Simulation summary

Crystal & Symmetry & Functional & Result \\
\hline
trigonal TaMoS$_{2}$Se$_{2}$ & P3m1 & PBE+D3(BJ) & density 7.183 g/cm³; mean distance to the nearest neighbour 2.477 Å; lattice constant a 3.290 Å; lattice constant c 12.31 Å; mean distance from the Ta site to its 6 nearest neighbours 2.517 Å \\
rhombohedral AgNO$_{3}$ (silver nitrate) & R-3c & DFT-PBEsol & shear modulus (Hill average) 8.01 GPa; Young's modulus (Hill average) 22.70 GPa; elastic constant C11 69.69 GPa; elastic constant C12 51.01 GPa; elastic constant C13 39.56 GPa \\